Simulation summary

Compound & Space group & Theory & Unscreened free-carrier plasma energy ħω_p [eV] & Lowest bare plasma energy over all polarisations [eV] & Lowest-energy plasmon [eV] & Solar absorptivity of the opaque material [%] & Visible light transmission (VLT) through a 10 nm film [%] & Bandwidth of hyperbolic dispersion [eV] \\
\hline
tetragonal CeFeSiN & P4/nmm & r2SCAN & 2.23 & 1.63 & 15.16 & 56 & 34 & 0.00 \\